## NaO₁₂Pb₂V₃Zn₂ (space group I4₁/acd), temperature: 300
r2SCAN+U results
4-phonon to total scattering rate ratio τ_4ph⁻¹/τ_tot⁻¹ for heat-carrying modes (phonon BTE, r2SCAN+U, 300 K): 14.2 %
MFP above which phonons contribute half of κ_L at 300 K from the Boltzmann transport equation with r²SCAN+U: 5.0 nm

## NbCoSn (space group F-43m), (110) surface, no spin
DFT (r2SCAN) results
work function φ: 4.41 eV

## Be₂O₈V₂Zn (011̄1) (space group P3̄)
DFT (r2SCAN) results
ionisation energy: 7.93 eV

## Al₅FeMn₄Si₅ (space group I4mm)
DFT (r2SCAN) results
mass per unit volume: 5.13 g/cm3
energy relative to the most stable decomposition products: 31 meV atom⁻¹
E_coh per atom: 4.20 eV atom⁻¹
density of states at the Fermi level: 0.07 per eV per atom

## AlOs₂Ti (110) (space group Fm3̄m)
DFT (r2SCAN) results
work function φ: 4.83 eV

## As₄CaTeY₄ (space group I4/m)
DFT (r2SCAN) results
cell volume per atom: 26.1 Å³/atom

## Co3RhSn3Ge3Te6 (space group R-3), temperature: 300, bands: hse06, carriers: electrons, doping: 19
phonons at Γ and the response to a field (r2SCAN) results
static dielectric constant used in AMSET: 30.5
effective polar-optical-phonon (POP) energy: 24 meV

## BrO₂Ta (space group Im3̄)
DFT (r2SCAN) results
enthalpy of formation: -2.46 eV atom⁻¹